| formula | functional | remark | result |
|---|---|---|---|
| single Ru atom adsorbed on the Co(0001) surface at 1/4 ML N coverage | r2SCAN+rVV10 | not checked against measurements; the added element's arrangement is assumed | hopping barrier along the easiest diffusion direction 1.003 eV |
| single Pt atom adsorbed on clean InP(110) | DFT (PBEsol) | the same calculation in r2SCAN+rVV10 missed its lab check on barriers; the adatom is metastable, as it's lower once it enters or rearranges the surface; it may sink or react before it hops | hopping barrier along the easiest diffusion direction 0.754 eV; activation energy for adatom hopping in the second easiest direction 1.280 eV |
| single In atom adsorbed on clean TiN(100) | rev-vdW-DF2 | the same calculation in r2SCAN+rVV10 missed its lab check on barriers; the program warned about an electronic state | hopping barrier along the easiest diffusion direction 0.216 eV |
| single Ru adatom on Ru(0001) with 25% of the surface-layer atoms replaced by Al | DFT (PBEsol) | not checked against measurements; functionals disagree on its spin; the added element's arrangement is assumed | hopping barrier along the easiest diffusion direction 0.775 eV |
| a single Cu adatom on two layers of pseudomorphic Mo on Ta(110) | r2SCAN+rVV10 | not checked against measurements; the added element's arrangement is assumed | hopping barrier along the easiest diffusion direction 0.320 eV |
| isolated Rh atom on F–Si(111) with one F bonded to every outermost Si atom | DFT (PBEsol) | the same calculation in r2SCAN+rVV10 missed its lab check on barriers; it lies within the top layers, so is no ordinary adatom; an idealized termination | hopping barrier along the easiest diffusion direction 1.992 eV |
| single Ru atom adsorbed on clean RuAl(110) | r2SCAN+rVV10 | this method missed its lab check on barriers; functionals disagree on its spin; the slab's magnetism may be an artefact | hopping barrier along the easiest diffusion direction 0.749 eV |
| isolated Ru(ads) on biaxially strained Cu(100) (ε = −3%, compressive) | RPBE | not checked against measurements | hopping barrier along the easiest diffusion direction 0.703 eV; Ea for exchange with a surface atom 0.695 eV |
| a single Rh adatom on Rh(111) with Ti in a quarter of its top layer | RPBE | not checked against measurements; the added element's arrangement is assumed | hopping barrier along the easiest diffusion direction 0.490 eV |
| single W adatom on W(110) with 25% of the surface-layer atoms replaced by Ga | DFT (PBEsol) | not checked against measurements; the added element's arrangement is assumed | hopping barrier along the easiest diffusion direction 1.641 eV; Ea for exchange with a surface atom 1.630 eV |
| Cl adatom on Al(111) | RPBE | the same calculation in r2SCAN+rVV10 missed its lab check on barriers | hopping barrier along the easiest diffusion direction 0.212 eV |
| adsorbed Ru monomer on Mo(110) stretched biaxially by 1.5% | r2SCAN+rVV10 | not checked against measurements | hopping barrier along the easiest diffusion direction 0.712 eV |
| one molybdenum atom adsorbed on a 1T-phase SnS2 monolayer | rev-vdW-DF2 | the same calculation in r2SCAN+rVV10 missed its lab check on barriers; functionals disagree on its spin | hopping barrier along the easiest diffusion direction 1.724 eV |
| single In adatom on a MoS2 monolayer | HSE06//r2SCAN+rVV10 | the same calculation in r2SCAN+rVV10 missed its lab check on barriers | hopping barrier along the easiest diffusion direction 0.129 eV |
| a single Ru adatom on Ir(111) under 3% of biaxial compression | RPBE | not checked against measurements | hopping barrier along the easiest diffusion direction 0.186 eV |
| a single Cu adatom on bare rutile TiO2(110) | DFT (PBEsol) | the same calculation in r2SCAN+rVV10 missed its lab check on barriers; depends on the slab's thickness | hopping barrier along the easiest diffusion direction 0.497 eV; activation energy for adatom hopping in the second easiest direction 1.350 eV |